Computed values

compound	space group	theory	remark	net magnetic moment [μB per atom]
Ni$_{3}$S$_{2}$	P2$_{1}$3	r2SCAN meta-GGA	-	0.00
LiZnBO$_{3}$	Cm	HSE06 hybrid DFT	-	0.00
Hg$_{2}$GeSe$_{4}$	I$\bar{4}$	r2SCAN+rVV10	-	0.00
double perovskite Sr$_{2}$CuWO$_{6}$	-	DFT (PBE)	-	0.00
SrW$_{2}$O$_{7}$	I4/mmm	r2SCAN meta-GGA	-	0.00
BiAu$_{3}$S$_{3}$	P6$_{3}$	r2SCAN+D4	-	0.00
PaUTi	P$\bar{6}$m2	r2SCAN meta-GGA	the magnetic order is undecided	0.16
Bi2Ge2Te2Se3	P-3m1	r2SCAN+D4	-	0.00